At the PW6B95-D3(BJ)//ωB97X-D3(BJ) level, the reaction of Ta(OH)2F3 with H2O to form Ta(OH)3F2 and HF in the gas phase (remark: the same calculation in ωB97M-V missed its lab check on activation energies; the saddle lies below the separated products) shows an enthalpic barrier at 298 K from infinitely separated reactants along the singlet reaction path of 14.1 kJ mol⁻¹. At the PBE0-D3(BJ)//ωB97X-D3(BJ) level, the gas-phase oxidative addition MoHCp(CO)2 + Si2H6 → MoH(SiH3)2Cp(CO)2 (remark: the same calculation in ωB97M-V missed its lab check on activation energies) shows an enthalpic barrier at 298 K from infinitely separated reactants along the singlet reaction path of -46.0 kJ mol⁻¹. According to PW6B95-D3(BJ)//ωB97X-D3(BJ), the gas-phase silylation Co(tmeda)Cl2 + SiHCl3 → Co(SiCl3)(tmeda)Cl + HCl (tmeda: tetramethylethylenediamine) (remark: not checked against measurements) has a ΔH_act at 298 K (quartet PES, separated reactants as zero) of 142.4 kJ mol⁻¹. At the r²SCAN-D4//ωB97X-D3(BJ) level, the gas-phase oxidative addition of HBr to RhCl(CO) to form RhHBrCl(CO) (remark: the same calculation in ωB97M-V missed its lab check on activation energies) shows a ΔH‡(298 K) relative to separated reactants on the triplet surface of -28.1 kJ mol⁻¹. According to r²SCAN-D4//ωB97X-D3(BJ), the gas-phase protolysis TiCp(OH)Cl2 + H2O → TiCp(OH)2Cl + HCl (remark: the same calculation in ωB97M-V missed its lab check on activation energies; the saddle lies below the separated products) has an enthalpic barrier at 298 K from infinitely separated reactants along the singlet reaction path of 19.8 kJ mol⁻¹. At the CCSD(T)//ωB97X-D3(BJ) level, the gas-phase addition MoO2Cl2 + SiH3N(CH3)2 → MoO(N(CH3)2)(SiH3O)Cl2 (remark: not checked against measurements; its basis overbinds saddles with such heavy atoms, so the barrier is probably too low) shows an enthalpic barrier at 298 K from infinitely separated reactants along the singlet reaction path of 10.6 kJ mol⁻¹. According to PW6B95-D3(BJ)//ωB97X-D3(BJ), the gas-phase protolysis WOF3I + HI → WOF2I2 + HF (remark: the same calculation in ωB97M-V missed its lab check on activation energies) has an enthalpic barrier at 298 K from infinitely separated reactants along the singlet reaction path of 47.2 kJ mol⁻¹. According to PBE0-D3(BJ)//ωB97X-D3(BJ), the gas-phase protolysis NbCp(CO)4 + HI → NbI(CO)4 + CpH (remark: the same calculation in ωB97M-V missed its lab check on activation energies) has an enthalpic barrier at 298 K from infinitely separated reactants along the singlet reaction path of 107.9 kJ mol⁻¹. According to PBE0-D3(BJ)//ωB97X-D3(BJ), the abstraction Ga(CH3)3(g) + Br(g) → Ga(CH2)(CH3)2(g) + HBr(g) (remark: the same calculation in ωB97M-V missed its lab check on activation energies; the saddle lies below the separated products) has an enthalpy of the doublet transition state relative to the separated reactants at 298 K of 28.1 kJ mol⁻¹. At the ωB97M-V//ωB97X-D3(BJ) level, the gas-phase ligand exchange CoCl2 + SiH(CH3)3 → CoHCl + SiCl(CH3)3 (remark: not checked against measurements) shows a ΔH_act at 298 K (quartet PES, separated reactants as zero) of 45.8 kJ mol⁻¹. According to PBE0-D3(BJ)//ωB97X-D3(BJ), the reaction of Al(C2H5)2I with HI to form Al(C2H5)I2 and C2H6 in the gas phase (remark: the same calculation in ωB97M-V missed its lab check on activation energies) has an enthalpic barrier at 298 K from infinitely separated reactants along the singlet reaction path of -11.3 kJ mol⁻¹. At the PBE0-D3(BJ)//ωB97X-D3(BJ) level, the gas-phase ligand exchange CrO2Cl2 + SiH(CH3)3 → CrH(O)2Cl + SiCl(CH3)3 (remark: not checked against measurements) shows an enthalpic barrier at 298 K from infinitely separated reactants along the singlet reaction path of 61.6 kJ mol⁻¹. At the r²SCAN-D4//ωB97X-D3(BJ) level, the reaction of SiHCl(CH3)2 with H2 to form SiH2ClCH3 and CH4 in the gas phase (remark: the same calculation in ωB97M-V missed its lab check on activation energies) shows an enthalpic barrier at 298 K from infinitely separated reactants along the singlet reaction path of 262.7 kJ mol⁻¹. At the PW6B95-D3(BJ)//ωB97X-D3(BJ) level, the reaction of SiHCl(OH)2 with H2O to form SiH(OH)3 and HCl in the gas phase (remark: the same calculation in ωB97M-V missed its lab check on activation energies) shows an enthalpic barrier at 298 K from infinitely separated reactants along the singlet reaction path of 55.1 kJ mol⁻¹. At the ωB97M-V//ωB97X-D3(BJ) level, the gas-phase protolysis Ti(N(CH3)2)2Cl2 + HCOOH → Ti(N(CH3)2)2(HCOO)Cl + HCl (remark: this method missed its lab check on activation energies; the saddle lies below the separated products; a lower saddle may exist) shows an enthalpic barrier at 298 K from infinitely separated reactants along the singlet reaction path of 2.6 kJ mol⁻¹. According to PBE0-D3(BJ)//ωB97X-D3(BJ), the gas-phase protolysis Cu(acac)2 + (CH3)2NNH2 → Cu(CH3N(CH3)NH)(acac) + Hacac (Hacac: acetylacetone (enol), acac: acetylacetonate) (remark: the same calculation in ωB97M-V missed its lab check on activation energies; the saddle lies below the separated products) has an enthalpy of the doublet transition state relative to the separated reactants at 298 K of 34.4 kJ mol⁻¹.